HfNb7C2N6 (Pmm2) (at 5 GPa) was studied in PBE, where its mean atomic volume equals 11 Å^3/atom. trinickel aluminide (Ni3Al) (Pmmn) (lattice parameters set to Cu3Al values) was studied in PBEsol, where its average nearest-neighbor distance equals 2.531 Å and its avg. NN distance at the Ni site (12 neighbors) equals 2.567 Å. Within PBE, L12 GeNi3 (remark: without LO-TO splitting) is found to have a maximum zone-center phonon frequency (no LO-TO splitting) of 279 cm⁻¹. Within PET-OMat-S (machine-learned potential), CdMnSSe (Cm) ([010], [001] shear strain component = +3.6%) (remark: doubtful) is found to have a strain energy per atom of 1.300 meV/atom and a tangential stress of 0.440 GPa. YInAl2N4 (Pmmm) was studied in AM05 (remark: doubtful), where its hole conductivity effective mass (directional harmonic mean) equals 0.565 m₀. Within PBE, Cu5Ni3Pt2 (C2/m) (-1.5% uniaxial strain parallel to [100]) is found to have a largest Ni–ligand distance in the first coordination shell of 2.651 Å and an avg. transverse strain εT of 0.487 %. Within PBE, GaAlSb2 (Cm) (+2% biaxial strain in the (001) plane, other dimensions held) is found to have an electronic density of states near the Fermi level (within about 0.2 eV) of 0.417 states/eV per atom, a strain energy per atom of 6.629 meV/atom and a direction-averaged in-plane stress σip (positive for tension) of 2.155 GPa. Within PBE, ordered Ga0.5Al0.5P (P-4m2) is found to have a mean atomic volume of 21 Å^3/atom. Within PBEsol, AsCs4F (R-3m) is found to have a mean atomic volume of 39 Å^3/atom. Within SevenNet-0 (machine-learned potential), HfGeSi2O8 (Pm) (remark: without LO-TO splitting) is found to have a maximum zone-center phonon frequency (no LO-TO splitting) of 870 cm⁻¹. Within PBE, EuGe2Pd2 (P4/nmm) is found to have a formation energy per atom of -0.7 eV/atom. CdMgO4Zn2 (Amm2) (+1.5% uniaxial strain parallel to [010]) was studied in HSE06@PBE, where its theoretical lowest direct bandgap equals 2.216 eV.